First-principles data

Crystal; Space group; expt.; Functional; Calculated bandgap [eV]
tetragonal copper iron selenide; P-42m; -; r2SCANh; 1.43
AlSb; F-43m; band gap = 1.58 eV (indirect); PBE+D3; 1.22